Simulation summary

Compound  Space group  System  Theory  Remark  Result
Si0.5Ge0.5(100)-p(2×2) (clean, buckled dimers)  -  one impact of a neutral 35 eV Ar atom, impinging along the normal 0.1 Å from the centre of the widest gap in the top atoms, path 0.51 Å from Ge at depth 2.9 Å and 1.52 Å from Ge at depth 4.3 Å below the top, 0 K substrate  r2SCAN molecular dynamics  one trajectory, not a mean  max. Ar depth relative to the highest host atom (positive below, negative above) 1.89 Å; minimum over time of the distance from the projectile to the nearest Ge atom 1.51 Å; minimum over time of the distance from the projectile to the nearest Si atom 1.99 Å; peak recoil kinetic energy of any single Si atom in the slab 5.22 eV; peak recoil kinetic energy of any single Ge atom in the slab 14.27 eV
step AlH(CH3)2* → Al(CH3)2* + H* on Cp-precovered NiAl(110) (Al/Ni termination, 2.4 Cp nm⁻²)  -  simulation cell of 1.64 nm² in the surface plane  optB88-vdW//rev-vdW-DF2  the same calculation in rev-vdW-DF2 missed its lab check on clean surfaces' barriers; the layer rearranges into a higher form than its reference, and a lower one may exist; the search may have missed a lower arrangement of the layer  transition-state energy relative to the adsorbed reactant 0.19 eV; activation barrier for the back reaction starting from separately adsorbed products 0.19 eV
MgZnO2  Pmc21  Ru on Zn's site, an ordered alloy  DD-RSH-CAM  -  free-to-bound emission linewidth at room temperature (hole capture in charge state 0) 0.82 eV
OH⁻-induced splitting of SiF3-OSi(OH)3 (SiO2 model cluster) at its Si–O bond under aqueous conditions  -  6 additional explicit H₂O, etchant at 1 mol L⁻¹, associative reaction path  PBE0-D3(BJ)/SMD//B3LYP-D4  this method missed its lab check  ΔG(separated reactants → reactant complex) at 25 °C -29.5 kJ mol⁻¹; relative Gibbs energy of TS1 (Si-O formation, 25 °C, separated reactants taken as zero) -26.5 kJ mol⁻¹; G(first intermediate, adduct) − G(separated reactants) at 25 °C -41.8 kJ mol⁻¹; free energy at 25 °C of the second activated complex (2 hydrogen transfers) relative to the sum of the individual reactant free energies -42.0 kJ mol⁻¹; ΔG(IM2) relative to isolated reactants (adduct, T = 25 °C) -85.7 kJ mol⁻¹; Gibbs energy of the third activated complex (Si-O bond forming) minus the summed Gibbs energies of the individual reactants at 25 °C -51.8 kJ mol⁻¹
Al3Sc (scandium trialuminide)  Pm-3m  random distribution of P on the Al sublattice, defect-to-lattice-site ratio 2.9:100, corresponding to 4% of the aluminum positions  r2SCAN on PBEsol geometries  -  approximate relative contribution of scandium to the PDOS at EF 66 %; approximate relative contribution of aluminum to the PDOS at EF 31 %; approximate relative contribution of phosphorus to the PDOS at EF 3 %
F-dosed clean W(110), 14.2 F atoms/nm²  -  one impact of a neutral 15 eV Ar atom, normal incidence, aimed 0.1 Å from the highest atom (F), path passing 0.08 Å from F 1.6 Å above the top and 1.37 Å from W at the top, slab at 0 K, depth below the host's highest atom (negative above)  r2SCAN molecular dynamics  one trajectory, not a mean  projectile KE after 75.9 fs 3.23 eV; projectile KE after 92.2 fs 3.22 eV
bare β-Si3N4(0001)  -  N atom (bonded to 2 C and Sn; N-C 1.44 Å, N-Sn 2.04 Å) of intact adsorbed Sn(NMe2)4, coverage 0.67 per nm²  r2SCAN ΔSCF on r2SCAN+rVV10 geometries  its lab check passed, but had no case like this; the surface is metastable, as it has a lower form  binding energy Eb of the nitrogen 1s level with respect to the vacuum level of the surface without adsorbates (calibrated to one measured line) 403.99 eV; N 1s CLS relative to the substrate component 1.35 eV; N 1s core-level shift excluding final-state screening, relative to the same line of the substrate 1.01 eV; final-state (screening) contribution to the N 1s binding energy shift from the substrate line 0.34 eV
amorphous SiO2 surface with 4.1 OH groups per nm²  -  band of the antisymmetric Si-O stretch of O bonded to C and Si (mixed with the O-C stretch of CH3 bonded to O; one mode per cell) at the reacting site after the step O-H* + SiPh(OMe)3 → O-SiPh(OMe)2* + MeOH, lateral cell size 1.5 nm²  rev-vdW-DF2  one small patch, and a learned potential made the glass; the product may have lower forms  bond length averaged over the stretching bonds 1.644 Å
water attack on cluster-modeled InAs (In(OH)2(H2O)-AsH2) with In-As bond rupture in aqueous solution  -  hydrolysis in pure H₂O, 3 explicit waters in addition to the reactants  ωB97M-V/SMD//B3LYP-D4  this method missed its lab check; the metal has fewer neighbors than in many solids, so may react far more easily than its film; the metal may hold too few waters; ωB97M-V's barriers on metals are below measured ones  in vacuo electronic energy contribution to the free energy of activation at 25 °C 149.5 kJ mol⁻¹; continuum solvation contribution to the Gibbs energy of activation at 25 °C -32.0 kJ mol⁻¹; ΔZPE term of the free-energy barrier ΔG‡ at 25 °C -15.0 kJ mol⁻¹; thermal enthalpy component of the free energy barrier at 25 °C -2.7 kJ mol⁻¹; −TΔS contribution to ΔG‡ at 25 °C 5.4 kJ mol⁻¹
CH3CH2SH on pristine IrO2(110)  -  not dissociated, surface concentration 0.83E14 cm-2  vdW-DF2  the same calculation in r2SCAN+rVV10 missed its lab check; the thin slab distorts; at best metastable, as a reacted form is lower in r2SCAN+rVV10  binding energy to the surface (negative if bound) -2.14 eV
rutile (titanium dioxide)  -  Os substitutional on Ti, charge 0, spin 1, about D2h symmetry, nucleus: O with 3 Ti at 1.90 to 1.99 Å, 5.39 Å from the atom with the most spin, mean of 4 alike  HSE  -  ¹⁷O principal hyperfine coupling constant (smallest in magnitude) -0.04 MHz; ¹⁷O principal hyperfine coupling constant (middle by magnitude) -0.13 MHz; principal component of A(¹⁷O) with the largest absolute value -0.79 MHz; core spin-polarisation contribution to A_iso(¹⁷O) 0.18 MHz
amorphous oxide of In and Ga in the atomic ratio 1:2  -  O atom (bonded to 1 In and 2 Ga; 3.88 Å from the defect) (the lower in coupling of 2 such) at an O vacancy holding two H (charge +2; as one H on metal and a hydroxyl; the missing O was bonded to 2 Ga; nearest metals Ga at 1.8 Å, Ga at 2.0 Å, Ga at 2.7 Å, In at 3.3 Å and In at 3.5 Å)  HSE06 on r2SCAN geometries  such values missed their lab check; a learned potential made the glass  oxygen-17 quadrupolar coupling C_Q 5.28 MHz